Calculated properties

Formula; Case; Theory; Remark; Result
gas-phase reaction Rh(Me-amd)(C2H4)2 + NH3 → Rh(NH2)(C2H4)2 + HMe-amd; Me-amd: N,N'-dimethylacetamidinato; transition-state theory on r²SCAN-D4//PBE0-D3(BJ); "not checked against measurements; the saddle lies below the separated products; the barrier from the reactants' complex may be much higher"; "log10 of the rate per molecule in s⁻¹ at a co-reactant partial pressure of 100 Pa and 300 °C -2.5; log10 of the rate per molecule in s⁻¹ at a co-reactant partial pressure of 100 Pa and 400 °C -0.7"
the gas-phase reaction NiI2 + SiH4 → NiHI + SiH3I; -; transition-state theory on CCSD(T)//PBE0-D3(BJ); "not checked against measurements; the saddle lies below the separated products; the program warned about an electronic state; a large T1 diagnostic; oxidative addition wasn't searched"; "log10 of the rate per molecule in s⁻¹ at a co-reactant partial pressure of 100 Pa and 200 °C -4.8; log10 of the rate per molecule in s⁻¹ at a co-reactant partial pressure of 100 Pa and 300 °C -3.2; log10 of the rate per molecule in s⁻¹ at a co-reactant partial pressure of 100 Pa and 400 °C -2.0"